DFT results

| crystal | space group | case | method | remark | work function [eV] |
|---|---|---|---|---|---|
| Zr₂NbAg | No. 123 | (110) facet, film thickness 7.2 Å | GGA-PBEsol | - | 4.18 |
| ZrTiPd₂ | - | (110) thin film, roughly 13 angstroms thick, using the ordered phase's crystallographic axes, outermost palladium atoms replaced by zinc | GGA-PBEsol | - | 4.06 |
| Ca2Ni2GaC | Immm | (100) surface, 4.0 Å film | r2SCAN+rVV10 | - | 3.46 |
| Y₃CuZn₂ | No. 123 | (101) facet, film thickness 6.6 Å | GGA-PBEsol | - | 3.67 |
| VIr5 | Cmmm | (100) surface, 7.6 Å film | GGA-PBEsol | - | 5.30 |
| LaAu₂ZnAl₂ | No. 164 | (112̄0) facet, film thickness 4.4 Å | WC | - | 3.85 |
| NiAgCu₂Al₆ | No. 8 | (010) facet, film thickness 6.2 Å | DFT-LDA | - | 4.58 |
| Y₈FeGa₂ | No. 12 | (110) facet, film thickness 9.5 Å | GGA-PBEsol | - | 3.23 |
| NiCu₃Al₆ | No. 156 | (112̄0) facet, film thickness 8.2 Å | MS-PBEl | - | 4.62 |
| ZrAuCu | P-6m2 | (11-20) surface, 8.9 Å film | HISS | - | 4.31 |
| Ta2AgF12 | P-1 | sheet, 2 layers | rVV10 | - | 8.87 |
| TaNb₂As | No. 82 | (110) facet, film thickness 14.5 Å | optB88-vdW | - | 4.05 |
| MgYAl | - | (101̄0) thin film, t ≈ 9 Å, outermost Y atoms replaced with La | GGA-PBEsol | - | 3.04 |
| ScPd2Cu | I4/mmm | (100) surface, 6.0 Å film | BEEF-vdW | - | 4.21 |
| Ta₃In | No. 123 | (110) facet, film thickness 12.1 Å | HSE06 hybrid DFT | - | 4.80 |
| Ta5Rh4Pd | P4/mmm | (101) surface, 11.2 Å film | GGA-PBEsol | - | 4.23 |
| Hf5NbRu6 | Immm | (001) surface, 13.6 Å film | GGA-PBEsol | - | 4.33 |
| Ti₄InC₂P | No. 187 | (112̄0) facet, film thickness 7.8 Å | GGA-PBEsol | - | 3.75 |
| Fe₅Ir | No. 65 | (010) facet, film thickness 4.3 Å | GGA-PBEsol | - | 3.86 |
| WRu₂Si | No. 123 | (110) facet, film thickness 6.0 Å | HSEsol+SOC | - | 4.91 |
| W₂ReS₃Se₃ | No. 8 | 2D form, 2-layer-thick film | MS-B86bl | doubtful | 3.53 |
| YFe2Ge2 | I4/mmm | (100) surface, 5.9 Å film | optB88-vdW | - | 3.90 |
| VGaO2 | - | (11-20) film, about 8 Å thick (on the ordered crystal's own axes) | HISS | doubtful: this k-mesh is coarse for a metal | 3.79 |
| CaPd₂Sb | No. 62 | (100) facet, film thickness 11.3 Å | HSE06 hybrid DFT | - | 4.29 |